First-principles data

Formula & Symmetry & Case & Functional & Remark & Surface energy [J/m²] & expt. \\
\hline
skutterudite rhodium triantimonide(110) slab & - & 16.3 Å film & DFT-LDA & - & 1.22 & - \\
zinc-blende CdS & F-43m & (110) surface, 8.2 Å film & PW91 & doubtful: it includes the strain energy of another functional's geometry & 0.35 & - \\
Be3ZnO4 & Amm2 & (110) surface, 6.4 Å film & DFT (PBEsol) & - & 1.32 & - \\
strontiofluorite (strontium difluoride) & - & (111) slab, 10.0 Å film & DFT (PBE) & doubtful: it includes the strain energy of another functional's geometry & 0.30 & surface energy = 0.356 J/m² (single crystal, (111) face, cleavage) \\